Computed values

We ran PBE on CoNiSi4 [I41/amd] and found that its average DOS within approximately ±0.4 eV of the Fermi level is 0.203 states/eV per atom.

When an isolated sheet of CaH2O2 is calculated with r2SCAN, the valence band maximum below the vacuum level is 5.2 eV.

When chlorine substituting for boron in ZrTaB2 [R-3m] (25% Cl doping) is calculated with optB88-vdW, the average DOS within approximately ±0.4 eV of the Fermi level is 0.488 states/eV per atom.

When zinc-blende CdS(110) [F-43m] (18.5 Å slab) is calculated with CHGNet 0.3.0 (machine-learned potential), the surface energy γ is 0.2 J/m².